- C6H16Cl4N2Pb (P21/c): r2SCAN shifted to the HSE06 gap+SOC RI (long-wavelength limit) 1.76, high-frequency relative permittivity 3.08, refractive index at 589 nm 1.81, birefringence in the long-wavelength limit 0.043, Δn(589 nm) 0.060, Abbe coefficient 17